First-principles data

Within r2SCAN, Ir1 La2 Sn3 (space group Cm, monoclinic) is found to have a tin 5s occupation number per atom of 1.4, a Sn 5s-band center vs. EF (occupied states) of -7.47 eV, a tin 5p occupation number per atom of 2.6 and a Sn 5p-band center vs. EF (occupied states) of -2.69 eV.
Within r²SCAN+U, La1 O12 Sr3 Ti4 (space group Amm2, orthorhombic) is found to have a lanthanum 5d occupation number per atom of 1.1, a La 5d-band center vs. EF (occupied states) of -5.83 eV, a lanthanum 4f occupation number per atom of 0.2, a La 4f-band center vs. EF (occupied states) of -4.74 eV, a titanium 3d occupation number per atom of 2.0 and a Ti 3d-band center vs. EF (occupied states) of -5.91 eV.
Within r²SCAN+U, Al1 F6 Fe1 (space group R-3, rhombohedral) is found to have an iron 3d occupation number per atom of 5.5, a band center ε_3d − E_VBM of occupied Fe states of -4.73 eV, an aluminum 3p occupation number per atom of 0.5, a band center ε_3p − E_VBM of occupied Al states of -3.20 eV, a fluorine 2p occupation number per atom of 5.7 and a band center ε_2p − E_VBM of occupied F states of -1.89 eV.
Within r2SCAN, C3 W2 Y2 (space group C2/m, monoclinic) is found to have an yttrium 4d occupation number per atom of 2.0, a tungsten 5d occupation number per atom of 4.7, a W 5d-band center vs. EF (occupied states) of -3.33 eV, a carbon 2p occupation number per atom of 3.2 and a C 2p-band center vs. EF (occupied states) of -3.73 eV.
Ba3Ag3In2 (space group Cmcm) was studied in r2SCAN, where its barium 5p occupation number per atom equals 6.0, its Ba 5p-band center vs. EF (occupied states) equals -14.17 eV, its silver 4d occupation number per atom equals 9.9, its Ag 4d-band center vs. EF (occupied states) equals -4.82 eV, its indium 5s occupation number per atom equals 1.6 and its In 5s-band center vs. EF (occupied states) equals -5.26 eV.
Within r2SCAN, Ag1 In1 Pd1 Ti1 (space group F-43m, cubic) is found to have a titanium 3d occupation number per atom of 2.8, a Ti 3d-band center vs. EF (occupied states) of -1.66 eV, a palladium 4d occupation number per atom of 9.3, a Pd 4d-band center vs. EF (occupied states) of -3.41 eV, a silver 4d occupation number per atom of 9.7 and an Ag 4d-band center vs. EF (occupied states) of -5.59 eV.
H1 Mn1 O10 P3 Rb1 (space group C2, monoclinic) was studied in r²SCAN+U, where its rubidium 4p occupation number per atom equals 6.0, its band center ε_4p − E_VBM of occupied Rb states equals -8.82 eV, its manganese 3d occupation number per atom equals 4.8, its band center ε_3d − E_VBM of occupied Mn states equals -3.63 eV, its hydrogen 1s occupation number per atom equals 0.4 and its band center ε_1s − E_VBM of occupied H states equals -8.10 eV.
In1 Pd2 Y6 (space group Immm, orthorhombic) was studied in r2SCAN, where its yttrium 4d occupation number per atom equals 2.0, its Y 4d-band center vs. EF (occupied states) equals -1.52 eV, its palladium 4d occupation number per atom equals 9.2, its Pd 4d-band center vs. EF (occupied states) equals -3.71 eV, its indium 5s occupation number per atom equals 1.2 and its In 5s-band center vs. EF (occupied states) equals -5.76 eV.
Within r2SCAN, Au6 Ge1 Zn2 (space group C2/m, monoclinic) is found to have a germanium 4p occupation number per atom of 3.0 and a Ge 4p-band center vs. EF (occupied states) of -4.22 eV.
Within r2SCAN, Al1 Ni5 Y12 (space group Immm, orthorhombic) is found to have an yttrium 4d occupation number per atom of 2.1, an Y 4d-band center vs. EF (occupied states) of -1.49 eV, a nickel 3d occupation number per atom of 8.9, a Ni 3d-band center vs. EF (occupied states) of -2.04 eV, an aluminum 3p occupation number per atom of 2.7 and an Al 3p-band center vs. EF (occupied states) of -1.46 eV.
Within r2SCAN, Ca4 Ga5 Rh9 (space group R-3m, rhombohedral) is found to have a rhodium 4d occupation number per atom of 8.5, a Rh 4d-band center vs. EF (occupied states) of -2.11 eV, a gallium 4s occupation number per atom of 1.2, a Ga 4s-band center vs. EF (occupied states) of -6.85 eV, a gallium 4p occupation number per atom of 2.2 and a Ga 4p-band center vs. EF (occupied states) of -3.19 eV.
Within r²SCAN+U, Cr2 O6 V1 Zn1 (space group P1, triclinic) is found to have an oxygen 2p occupation number per atom of 5.0 and a band center ε_2p − E_VBM of occupied O states of -4.23 eV.
Fe4CuZn5 (space group P4/mmm) was studied in r2SCAN, where its iron 3d occupation number per atom equals 6.9, its Fe 3d-band center vs. EF (occupied states) equals -2.65 eV, its copper 3d occupation number per atom equals 9.8, its Cu 3d-band center vs. EF (occupied states) equals -3.36 eV, its zinc 3d occupation number per atom equals 10 and its Zn 3d-band center vs. EF (occupied states) equals -7.66 eV.
Within r²SCAN+rVV10, Ba1 Pt1 Sb1 (space group P6_3/mmc, hexagonal) is found to have an antimony 5p occupation number per atom of 4.1 and a Sb 5p-band center vs. EF (occupied states) of -2.53 eV.
Within r2SCAN, CaIrO3-type MgGeO3 is found to have a germanium 4s occupation number per atom of 0.6, a band center ε_4s − E_VBM of occupied Ge states of -7.63 eV, a germanium 4p occupation number per atom of 0.9, a band center ε_4p − E_VBM of occupied Ge states of -4.61 eV, an oxygen 2p occupation number per atom of 5.2 and a band center ε_2p − E_VBM of occupied O states of -2.61 eV.
Within r²SCAN+rVV10, N1 S1 Sn2 Sr6 (space group Fm-3m, cubic) is found to have a sulfur 3p occupation number per atom of 5.4 and a S 3p-band center vs. EF (occupied states) of -3.48 eV.
C16H11FeNO5S2 (space group P-1, triclinic) was studied in r²SCAN+rVV10, where its nitrogen 2p occupation number per atom equals 3.6, its band center ε_2p − E_VBM of occupied N states equals -3.57 eV, its hydrogen 1s occupation number per atom equals 0.7, its band center ε_1s − E_VBM of occupied H states equals -6.03 eV, its iron 3d occupation number per atom equals 6.9 and its band center ε_3d − E_VBM of occupied Fe states equals -2.44 eV.
C2 Sc9 Sn3 (space group P-3m1, trigonal) was studied in r2SCAN, where its scandium 3d occupation number per atom equals 1.8, its Sc 3d-band center vs. EF (occupied states) equals -2.04 eV, its tin 5s occupation number per atom equals 1.4, its Sn 5s-band center vs. EF (occupied states) equals -8.07 eV, its tin 5p occupation number per atom equals 3.4 and its Sn 5p-band center vs. EF (occupied states) equals -2.73 eV.
MgCoNiGa (space group F-43m) was studied in r2SCAN, where its cobalt 3d occupation number per atom equals 8.0, its Co 3d-band center vs. EF (occupied states) equals -1.75 eV, its nickel 3d occupation number per atom equals 9.0, its Ni 3d-band center vs. EF (occupied states) equals -1.82 eV, its gallium 4s occupation number per atom equals 1.4 and its Ga 4s-band center vs. EF (occupied states) equals -7.25 eV.
Within r2SCAN, Y2Si9B36C (space group Cm) is found to have an yttrium 4d occupation number per atom of 1.8, a band center ε_4d − E_VBM of occupied Y states of -4.22 eV, a silicon 3p occupation number per atom of 2.6, a band center ε_3p − E_VBM of occupied Si states of -3.11 eV, a boron 2p occupation number per atom of 2.4 and a carbon 2p occupation number per atom of 3.5.
Within r2SCAN, LiBaIn (space group I4/mmm) is found to have a barium 5p occupation number per atom of 6.0, a Ba 5p-band center vs. EF (occupied states) of -14.45 eV, an indium 5s occupation number per atom of 1.5, an In 5s-band center vs. EF (occupied states) of -5.08 eV, an indium 5p occupation number per atom of 3.2 and an In 5p-band center vs. EF (occupied states) of -1.11 eV.
Within r2SCAN, B1 Cs1 Na2 O3 (space group Pmmn, orthorhombic) is found to have a cesium 5p occupation number per atom of 5.9, a band center ε_5p − E_VBM of occupied Cs states of -7.82 eV, a boron 2p occupation number per atom of 1.1, a band center ε_2p − E_VBM of occupied B states of -3.93 eV, an oxygen 2p occupation number per atom of 5.2 and a band center ε_2p − E_VBM of occupied O states of -2.32 eV.
Within r²SCAN+rVV10, Pu1 Ra1 S3 (space group Pnma, orthorhombic) is found to have a plutonium 6d occupation number per atom of 2.5, a plutonium 5f occupation number per atom of 5.1, a band center ε_5f − E_VBM of occupied Pu states of -1.26 eV, a sulfur 3p occupation number per atom of 4.7 and a band center ε_3p − E_VBM of occupied S states of -1.85 eV.
Bi1 Ca4 I2 Sb1 (space group P2/m, monoclinic) was studied in r²SCAN+rVV10, where its bismuth 6s occupation number per atom equals 1.8, its band center ε_6s − E_VBM of occupied Bi states equals -9.71 eV, its bismuth 6p occupation number per atom equals 5.0, its band center ε_6p − E_VBM of occupied Bi states equals -0.99 eV, its antimony 5s occupation number per atom equals 1.8 and its band center ε_5s − E_VBM of occupied Sb states equals -8.17 eV.
Within r2SCAN, CoHf3Se6 (space group R-3) is found to have a cobalt 3d occupation number per atom of 7.8, a Co 3d-band center vs. EF (occupied states) of -2.15 eV, a hafnium 5d occupation number per atom of 2.8, a selenium 4p occupation number per atom of 4.5 and a Se 4p-band center vs. EF (occupied states) of -4.12 eV.
Within r2SCAN, Al1 Hf3 O1 (space group Cmcm, orthorhombic) is found to have a hafnium 5d occupation number per atom of 2.9, a Hf 5d-band center vs. EF (occupied states) of -2.15 eV, an aluminum 3p occupation number per atom of 2.4, an Al 3p-band center vs. EF (occupied states) of -2.62 eV, an oxygen 2p occupation number per atom of 4.8 and an O 2p-band center vs. EF (occupied states) of -7.46 eV.
W2MoTe4Se2 (space group P3m1) was studied in r²SCAN+rVV10, where its tungsten 5d occupation number per atom equals 5.2, its band center ε_5d − E_VBM of occupied W states equals -2.48 eV, its molybdenum 4d occupation number per atom equals 5.2, its band center ε_4d − E_VBM of occupied Mo states equals -3.30 eV, its tellurium 5s occupation number per atom equals 1.8 and its band center ε_5s − E_VBM of occupied Te states equals -11.43 eV.
Ga1 Ni1 Sr1 (space group P4/nmm, tetragonal) was studied in r2SCAN, where its nickel 3d occupation number per atom equals 9.0, its Ni 3d-band center vs. EF (occupied states) equals -1.82 eV, its gallium 4s occupation number per atom equals 1.5, its Ga 4s-band center vs. EF (occupied states) equals -6.50 eV, its gallium 4p occupation number per atom equals 2.8 and its Ga 4p-band center vs. EF (occupied states) equals -2.29 eV.
Co3 Ni1 P2 (space group Pmc2_1, orthorhombic) was studied in r2SCAN, where its cobalt 3d occupation number per atom equals 7.9, its Co 3d-band center vs. EF (occupied states) equals -2.21 eV, its nickel 3d occupation number per atom equals 8.8, its Ni 3d-band center vs. EF (occupied states) equals -2.10 eV, its phosphorus 3p occupation number per atom equals 3.7 and its P 3p-band center vs. EF (occupied states) equals -5.77 eV.
Ga1 O12 P3 Zr2 (space group R-3c, rhombohedral) was studied in r2SCAN, where its phosphorus 3p occupation number per atom equals 1.0, its band center ε_3p − E_VBM of occupied P states equals -5.30 eV, its oxygen 2p occupation number per atom equals 5.0 and its band center ε_2p − E_VBM of occupied O states equals -2.96 eV.
Ga1 Ni2 Sc2 (space group Immm, orthorhombic) was studied in r2SCAN, where its gallium 4p occupation number per atom equals 2.8 and its Ga 4p-band center vs. EF (occupied states) equals -2.90 eV.
Within r²SCAN+rVV10, EuBr3·6H2O (space group P2/c, monoclinic) is found to have a europium 5d occupation number per atom of 1.1, a band center ε_5d − E_VBM of occupied Eu states of -3.01 eV, a europium 4f occupation number per atom of 6.2, a band center ε_4f − E_VBM of occupied Eu states of -1.09 eV, an oxygen 2p occupation number per atom of 4.9 and a band center ε_2p − E_VBM of occupied O states of -4.15 eV.